Computed values

crystal; symmetry; system; functional; remark; result
ScIn5N6; P3m1, no. 156; -; TPSS; doubtful: the gap is so narrow that the bands may be inverted; hole mass (harmonic mean over directions) 0.164 m_e
TiAg3; P63/mmc, no. 194; -; PBEsol; -; "elastic constant C13 79.57 GPa; elastic constant C33 220.8 GPa; elastic constant C44 42.25 GPa; highest zone-centre vibration of the computed cell 209.6 cm⁻¹; largest spin moment on one atom 0.665 μB; energy of mixing from Ti and Ag in the P63/mmc structure 97.48 meV/atom"
CdZn4S4Te; R3m, no. 160; -; PBEsol; without LO-TO splitting; highest zone-center phonon 334 cm-1
CaZrPbO5; P-1, no. 2; -; r2SCAN; -; "mean electronic relative permittivity 4.759; long-wavelength refractive index (mean over directions) 2.182"
Ba2CrSbO6; Fm-3m; -; r2SCAN; -; largest spin moment on one atom 2.579 μB
Ta2NbWRu2; Cmmm, no. 65; -; PBEsol; -; volume 15.8 Å³/atom
BaCaBeSb2; Cmc21; -; PBEsol; -; volume 28.9 Å³/atom
D019 WCo3; P63/mmc; -2% biaxial strain in the (0001) plane; PET-OMat-S (machine-learned potential); without LO-TO splitting; highest zone-center phonon 324 cm-1